DFT results

Q: What does r2SCAN meta-GGA give for the (110) facet of Zr5RuFe4 (P4/mmm) (d_slab = 6.7 Å) (remark: doubtful)?
A: The surface energy γ is 1.93 J/m2.

Task: estimate the r2SCAN meta-GGA result for a neutral Na vacancy (site 2 of 2) in Na2LaYSe4 (P2/m) (32-atom cell) (remark: doubtful: the moment doesn't fit the electron count, so bands are partly filled on this k-mesh).
Answer: net spin magnetic moment per cell 0.778 Bohr magnetons and largest local magnetic moment (spin contribution) 0.080 Bohr magnetons

Task: estimate the HISS result for the (100) facet of TlHBr2 (I4/mcm) (d_slab = 7.3 Å).
Answer: IP 6.94 eV

Task: estimate the optB86b-vdW result for the (110) facet of Nb3In (P4/mmm) (d_slab = 12.0 Å).
Answer: work function Φ 4.77 eV

Task: estimate the r2SCAN meta-GGA result for neutral antimony on the hafnium site (15-fold site) in Hf10PtSb5 (C2) (supercell size: 32 atoms).
Answer: N(E) within ~0.4 eV of E_F 0.590 states/eV per atom

Task: estimate the r2SCAN meta-GGA result for a lithium-for-silver substitution in YRhAuAg (Pmmm) (sublattice concentration 1/8) (remark: doubtful).
Answer: N(E) within ~0.4 eV of E_F 0.219 states/eV per atom

Q: What does r2SCAN meta-GGA give for ZrAuCu (P-6m2)?
A: The N(E) within ~0.4 eV of E_F is 0.593 states/eV per atom.

Q: What does HSE06 hybrid DFT give for HgMoNiIr (I4/mmm)?
A: The speed of sound (longitudinal, polycrystalline) is 4.498 km/s, the polycrystalline transverse sound velocity is 2.260 km/s and the Debye temperature from elastic constants is 306.4 K.

Q: What does r²SCAN+D3(BJ) give for a neutral Ti-on-In antisite in Ti3In (Fm-3m) (32-atom cell, Ti-rich) (remark: doubtful: it includes the strain energy of another functional's geometry)?
A: The formation energy is 0.19 eV.

Q: What does HSE06 hybrid DFT give for the (101) facet of LaRhPF (P4/nmm) (d_slab = 10.7 Å)?
A: The N(E) within ~0.2 eV of E_F is 0.180 states/eV per atom.

Q: What does DFT-LDA give for the (100) facet of RuZn3 (I4/mmm) (d_slab = 5.6 Å) (remark: doubtful: it includes the strain energy of another functional's geometry)?
A: The surface energy γ is 2.44 J/m2.

Q: What does rVV10 give for Hf2TaSSe5 (P3m1)?
A: The N(E) within ~0.4 eV of E_F is 0.293 states/eV per atom.

Q: What does DFT (PBEsol) give for the (11-20) facet of VB3 (R-3m) (d_slab = 7.3 Å)?
A: The N(E) within ~0.2 eV of E_F is 0.323 states/eV per atom.

Q: What does DFT (PBEsol) give for the (100) facet of NbNiSi (Pnma) (d_slab = 9.3 Å)?
A: The surface energy γ is 3.18 J/m2.

Task: estimate the r²SCAN+SOC result for La substituting for Hf in Hf2Cr3Si (P63/mmc) (1 in 12).
Answer: N(E) within ~0.4 eV of E_F 0.848 states/eV per atom

Task: estimate the DFT (PBEsol) result for a gold-for-palladium substitution (4-fold site) in Y2Pd3RhGe4 (C222) (sublattice concentration 1/9) (remark: doubtful: it relaxed to a cell whose proportions differ from the given one's by over 8%).
Answer: N(E) within ~0.4 eV of E_F 0.495 states/eV per atom

Task: estimate the vdW-DF3-opt2 result for an antimony-for-germanium substitution in Y5Ge3 (P6_3/mcm) (sublattice concentration 1/12) (remark: doubtful: it includes the strain energy of another functional's geometry).
Answer: energy of substitution -0.30 eV

Task: estimate the r2SCAN meta-GGA result for the (101) facet of Hf3Ge2 (P4/mbm) (d_slab = 6.5 Å).
Answer: work function Φ 3.78 eV

Q: What does DFT (PBEsol) give for a neutral vacancy on the oxygen sublattice (site 2 of 2) in ZnC4H4O4 (C2) (52-atom cell, μ_i = μ_i(pure element)) (remark: doubtful: the cell isn't fully relaxed)?
A: The formation energy is 4.35 eV.

Task: estimate the HSE06 hybrid DFT result for a silver-for-rhodium substitution in ScRhPtSn (I-4m2) (sublattice concentration 1/8).
Answer: energy of substitution 1.87 eV

Q: What does HSE06 hybrid DFT give for neutral titanium on the tungsten site in Ti5WRu4 (P4/mmm) (supercell size: 40 atoms)?
A: The N(E) within ~0.4 eV of E_F is 0.350 states/eV per atom.

Task: estimate the r2SCAN meta-GGA result for Nb2CN (Imm2).
Answer: cell length a 3.003 Å, cell length b 5.721 Å, cell parameter along the c axis 5.203 Å, D_calc 7.868 g/cm^3, average nearest-neighbor distance 2.228 Å and shortest nearest-neighbor distance 2.225 Å

Q: What does DFT-LDA give for HfZrTi2S4Se4 (C2/m) (remark: doubtful: it includes the strain energy of another functional's geometry)?
A: The ΔH_mix relative to HfTiS2Se2 (P-3m1) and ZrTiS2Se2 (P-3m1) is 0.045 meV atom⁻¹.

Task: estimate the MS-PBEl result for the (010) facet of AgHg2InS4 (Cm) (d_slab = 10.3 Å).
Answer: IP 5.63 eV

Task: estimate the r2SCAN meta-GGA result for a freestanding sheet of MgVI4 (P2/m) (2 layers thick).
Answer: IP 5.34 eV

Task: estimate the PET-OMAD-S (machine-learned potential) result for a neutral vacancy on the tin sublattice (next to 2 Ge and 2 Si) in Sn2Ge5Si (Pm) (32-atom cell, μ_i = μ_i(pure element)).
Answer: formation energy 2.65 eV

Task: estimate the HSE06 hybrid DFT result for a neutral vacancy on the gallium sublattice (5-fold site) in CaPtPdGa2 (P4/nmm) (30-atom cell, μ_i = μ_i(pure element)) (remark: doubtful: it includes the strain energy of another functional's geometry).
Answer: formation energy 1.67 eV

Task: estimate the PBEsol+DMFT result for a neutral vacancy on the carbon sublattice in KNiAu3C6N6 (P312) (supercell size: 34 atoms).
Answer: largest persistent d-electron local moment in the paramagnet 1.799 Bohr magnetons and highest instantaneous on-site magnetic moment of the d electrons 1.873 Bohr magnetons

Q: What does PET-OMat-S+D3(BJ) (machine-learned potential) give for Ba6Au3AsP2 (Immm)?
A: The E_f is -0.90 eV atom⁻¹.

Task: estimate the DFT (PBEsol) result for BaAu2GeTe4 (I222) (remark: doubtful: it relaxed to a cell whose proportions differ from the given one's by over 8%).
Answer: cell volume per atom 31.3 A^3/atom

Task: estimate the vdW-DF-cx result for Bi substituting for Te (site 2 of 2) in Ga8Te2Se5S (P1) (1 in 4) (remark: doubtful: it includes the strain energy of another functional's geometry).
Answer: energy of substitution 1.09 eV

Q: What does r2SCAN meta-GGA give for the (010) facet of In5P4Sb (Cm) (d_slab = 8.5 Å)?
A: The conduction band minimum below the vacuum level is 3.79 eV.